Within CCSD(T)//ωB97X-D3(BJ), the gas-phase dissociative ionization e⁻ + MeOCH2CH2OMe → CH2OMe⁺ + CH2OMe + 2 e⁻ (parent molecule: 1,2-dimethoxyethane) is found to have a thermochemical threshold energy at 0 K of 10.46 eV. V(N)–Ti(Si) in beta-trisilicon tetranitride (charge -3, spin 1, on the N site with 3 Si at a mean 1.74 Å, about Cs symmetry, nucleus: Si with 3 N at 1.79 to 1.84 Å and 1 Ti at 2.48 Å, 2.48 Å from the atom with the most spin, mean of 2 alike) was studied in DD-PBE0 on HSE06 geometries (remark: the ground state is unsure), where its net spin on the atom (in its Voronoi cell) equals 0.107 electrons. Within dielectric-dependent range-separated hybrid r2SCAN, free-standing 1T-HfS₂ monolayer with Fe at the Hf site (remark: such values missed their lab check) is found to have a transition level above valence band (+1/0) of 0.36 eV, a transition level below conduction band (+1/0) of 2.70 eV, a transition level relative to the vacuum level (+1/0) of -7.14 eV, a transition level above valence band (0/-1) of 0.98 eV, a transition level below conduction band (0/-1) of 2.07 eV and a transition level relative to the vacuum level (0/-1) of -6.51 eV. Within ωB97X-D3(BJ), the transition structure for formation of SiHBr₃ and AlH₂Br via gas-phase ligand exchange of SiBr₄ with AlH₃ (2-step reaction in the singlet state, step 1) is found to have a Al-Br distance (bond that the reaction forms) of 2.56 Å and a Al-Br Mayer bond order (bond that the reaction forms) of 0.43. The reaction Hf(NMe2)4 → C8H23HfN4* + H* (by C-H scission; Hf(NMe2)4 = tetrakis(dimethylamido)hafnium) at a full inhibitor layer of trichloro(propyl)silane (bound by Si(nPr)Cl3 → SiC3H7Cl2* + Cl*; 2.0 per nm²) on bare Cu(111) surface (1.48 nm² periodic slab model) was studied in rev-vdW-DF2//r2SCAN+rVV10 (remark: not checked against measurements; an unconfirmed saddle; the inhibitors move aside, over an unknown barrier), where its transition-state energy (relative to the separated reactants) equals -0.25 eV and its activation barrier (from the adsorbed state) equals 0.39 eV. Within PBEsol on rescaled r2SCAN geometries, a free-standing 1.17 nm thick (10-10) film of Ru (P63/mmc) (10 atomic layers, both faces Ru-terminated and cut 0.78 Å above the next layer, with 8.7 N atoms/nm² adsorbed in an ordered layer on the top face, 300 K, current along [1-210]) (remark: not checked against measurements; functionals differ widely on its moments) is found to have a ballistic conductance per width (Fermi level shifted by -0.2 eV) of 16.1 G₀/nm, a ballistic conductance per width (Fermi level shifted by -0.1 eV) of 17.3 G₀/nm, a ballistic conductance per width (Fermi level shifted by +0.1 eV) of 17.8 G₀/nm and a ballistic conductance per width (Fermi level shifted by +0.2 eV) of 19.3 G₀/nm. Within ωB97X-D3(BJ), the product complex of the vapor-phase ligand redistribution B(CH₃)₃ + AlH₃ → BH(CH₃)₂ + AlH₂(CH₃) (multiplicity: singlet) is found to have a Al-C distance (bond that the reaction forms) of 1.94 Å and a Al-C Mayer bond order (bond that the reaction forms) of 1.12. a (111) superlattice composed of the perovskites SrTiO₃ and CaTiO₃ (m = 2 and n = 2 cation layers, stress σ = 0, P1) was studied in r2SCAN+rVV10 (remark: not checked against measurements), where its share of O in the valence band edge equals 0.96 and its share of Ti in the conduction band edge equals 0.94.